HSE predicts that H_i in a-In-Hf-Zn-O (In:Hf:Zn = 3:1:2) (remark: a learned potential made the glass; not checked against measurements; leaves out levels buried in the valence band; some of its traps are shallow in r2SCAN, and may ionise in a larger cell) has a standard deviation over sites of the filled Kohn-Sham defect level (charge -1, as a hydroxyl beside two trapped electrons) of 0.38 eV.
r²SCAN predicts that H_O (one H on an O site) in amorphous In-Si-Zn oxide with In:Si:Zn = 3:1:2 (remark: a learned potential made the glass; not checked against measurements; leaves out levels buried in the valence band; some of its traps are shallow in r2SCAN, and may ionise in a larger cell) has a standard deviation over sites of the filled Kohn-Sham defect level (charge -1) of 0.26 eV.